Simulation summary

Compound, Space group, Theory, Softest optical mode frequency at q = 0 (negative if unstable) [cm^-1]
InSc3O6, R3, MACE-MPA-0 (machine-learned potential), 158.5
Sr2CaFeO4, Pmmm, SevenNet-0 (machine-learned potential), -196.2